Simulation summary

LC-ωPBE predicts that CdSnBr4 [C2/m] (remark: doubtful: the step to a band edge, which was taken from another method's bands, may not hold here) has a theoretical energy band gap of 7.51 eV.
DFT-PBEsol predicts that Sn<sub>2</sub>AsS [R-3m] (-2.4% uniaxial strain along [11-20]) has a cell volume per atom of 23.2 A^3/atom.
DFT-PBEsol gives Ga<sub>2</sub>AlP<sub>3</sub> [I-4m2] (at 1.5 GPa) (remark: without LO-TO splitting) a highest Γ-point phonon frequency of 453 1/cm.
vdW-DF-cx predicts that Sc3RuAl2 [P4/mmm] has a density of states within about 0.4 eV of the Fermi energy of 0.403 states/eV per atom.
HSEsol+SOC gives PbMg<sub>4</sub>Te<sub>2</sub>Se<sub>3</sub> [Cm] a cell volume per atom of 30.3 A^3/atom.
DFT-PBEsol gives Fe<sub>2</sub>CuAl<sub>3</sub> [P4/mmm] (-0.75% uniaxial strain along [110]) an average transverse strain of 0.191 %.
DFT-r2SCAN predicts that Hg<sub>3</sub>BiClI<sub>2</sub> [Pm] has a cell volume per atom of 37.8 A^3/atom.
GAM predicts that Pt<sub>3</sub>Au<sub>6</sub>ZnHg<sub>2</sub> [Cmm2] has a density of states within about 0.4 eV of the Fermi energy of 0.330 states/eV per atom.
PET-MAD-S 1.6 (machine-learned potential) gives KHBr<sub>2</sub> [I4/mcm] a cell volume per atom of 27.7 A^3/atom.
DFT-PBEsol gives Y<sub>2</sub>CoRu<sub>3</sub>P<sub>4</sub> [C222] (+1% biaxial strain in the (001) plane) (remark: without LO-TO splitting) a highest Γ-point phonon frequency of 413 1/cm.
DFT-r2SCAN predicts that CdHfAs<sub>2</sub> [R-3m] (remark: without LO-TO splitting) has a highest Γ-point phonon frequency of 196 1/cm.
SG4 gives Hf2C [P-31m] a cell volume per atom of 15.8 A^3/atom.
DFT-HSE06 gives dolomite-type SrMgC<sub>2</sub>O<sub>6</sub> (+2% biaxial strain in the (0001) plane, other dimensions held) a theoretical energy band gap of 7.01 eV.
r2SCAN+rVV10 gives CeNI [P4/nmm] (remark: doubtful) an electron effective mass of 6.53 m₀.
SevenNet-l3i5 (machine-learned potential) gives LaRh<sub>2</sub>Si<sub>2</sub>N [I4/mmm] a cell volume per atom of 16.2 A^3/atom.
PBE0 predicts that Li<sub>2</sub>SrCaBi<sub>2</sub> [P-3m1] (on the lattice of Li2SrCaSb2) has a theoretical energy band gap of 1.43 eV.
DFT-PBEsol gives ordered Y<sub>2</sub>Se<sub>0.5</sub>S<sub>2.5</sub> [Cm] a directional harmonic mean hole mass ⟨1/m<sub>h</sub>*⟩⁻¹ of 0.605 m₀, a G<sub>H</sub> of 32.16 GPa, a Young's modulus (Voigt–Reuss–Hill average) of 79.51 GPa, a maximum zone-centre phonon frequency ω<sub>max</sub> of the modelled cell of 303.2 1/cm, a mixing energy relative to Y<sub>2</sub>Se<sub>3</sub> and Y<sub>2</sub>S<sub>3</sub> in the C2/m structure of -1.895 meV/atom and a ν<sub>VRH</sub> of 0.236.
PET-OMAD-S (machine-learned potential) predicts that Ti<sub>2</sub>MoPd<sub>3</sub>Ge<sub>3</sub> [Amm2] has a ΔE<sub>f</sub> of -0.58 eV per atom.
DFT-r2SCAN predicts that CsRb<sub>2</sub>TlCl<sub>4</sub> [I4/mmm] (remark: doubtful: the cell and its end members may not have kept one structure) has a mixing energy relative to Rb<sub>3</sub>TlCl<sub>4</sub> and Cs<sub>3</sub>TlCl<sub>4</sub> in the I4/mmm structure of 5.177 meV/atom.
MACE-MPA-0 (machine-learned potential) predicts that PbLaLiSeTe<sub>2</sub> [Cmcm] has a ΔE<sub>f</sub> of -1.10 eV per atom.
DFT-r2SCAN predicts that V<sub>5</sub>NbC<sub>2</sub>N<sub>4</sub> [Amm2] (on the lattice of Ta5NbC2N4) has a density of states within about 0.4 eV of the Fermi energy of 0.401 states/eV per atom.
GLLB-SC predicts that SiGeS4 [I41/a] has an electron effective mass of 0.40 m₀.
MACE-MPA-0 (machine-learned potential) predicts that Ag2GeSn [P4/mmm] has a cell volume per atom of 20.6 A^3/atom.
DFT-PBEsol predicts that TiNiPd<sub>2</sub> [P4/mmm] has a bulk modulus of 209 GPa.